compound, space group, case, method, remark, result, measured
SnSi₂O₆, No. 21, -, LDA, -, computed E_gap 3.29 eV, -
YFeNi₄, No. 187, -, PBEsol, -, net magnetization 0.64 Bohr magnetons per atom, YFeNi4 (P6/mmm): saturation moment per atom = 0.597 μB
CrGaS₂Br₂, No. 25, "ultrathin sheet, 1L", LDA, -, valence band maximum below the vacuum level 5.86 eV, -
LaNi₂SiGe(1 1 0) slab, No. 107, thickness t = 6.2 Å, r2SCAN, doubtful: it includes the strain energy of another functional's geometry, specific surface energy 1.45 J/m², -
SiC(112̄0) slab, No. 166, thickness t = 7.7 Å, LDA, -, mean nearest-neighbor separation 1.669 Å; vertical distance between the film's topmost and bottommost nuclei 6.261 Å; shortest interatomic distance 1.352 Å, -
Sc₂InAl₂N₅, No. 166, "magnesium substituting for scandium, 25% Mg substitution", PBEsol, -, computed HOMO-LUMO gap 0.000 eV, -
Sn₄S₅Se₂Te, No. 8, "phosphorus substituting for selenium, 1 out of 4", PBE, -, substitution energy E_sub 1.62 eV, -
O3-NaFeO₂(112̄0) slab, -, thickness t = 9.2 Å, PBE, not the ground state, net magnetization 1.08 Bohr magnetons per atom, -
TiMoAl6, C2/m, -, PBE, -, wavenumber of the lowest-lying optical phonon at the Brillouin zone centre (negative if imaginary) 164.9 cm-1, -
TaNb2N3, P-6m2, "neutral Nb vacancy, 24-atom cell, from the pure elements", PBE, -, formation energy 3.69 eV, -
ZrSn₂S₆, -, ultrathin sheet, SCAN, -, computed largest E_g near the Fermi energy 1.337 eV; computed HOMO-LUMO gap 1.337 eV, -
SiGe₇, No. 8, -, PBEsol, -, density of states within about 0.4 eV of the Fermi energy 0.068 states/eV per atom; mixing energy relative to Si and Ge in the P63/mmc structure 5.464 meV per atom, -
beta-Si3N4, P63/m, "(0001) surface, 7.3 Å film", PBE0@PBE, -, CBM depth below vacuum 3.04 eV, Si3N4 (amorphous): electron affinity = 2.1 eV
Al3BN4, -, sheet, RPBE, -, valence band maximum below the vacuum level 5.22 eV, -
Pb3Sn, -, "(0001) film, about 11 Å thick", PBEsol, -, lattice parameter a 6.977 Å; mean nearest-neighbor separation 3.280 Å; thickness between the outermost atoms 8.283 Å, -
CrMoCN(112̄0) slab, No. 156, thickness t = 4.2 Å, PBE, doubtful, vacuum work function 4.34 eV, -